{"formula": "Mg_Ga near the interface of the Si₃N₄-capped polar faces of Al₀.₂₅Ga₀.₇₅N", "case": "depth 3.1 Å in Al₀.₂₅Ga₀.₇₅N from interface 1 between metal-polar (0001) Al₀.₂₅Ga₀.₇₅N and Si₃N₄", "xc": "HISS", "remark": "one site in one model; shallow levels aren't counted", "q (E_VBM ≤ EF ≤ E_CBM, Al₀.₂₅Ga₀.₇₅N) [e]": -1}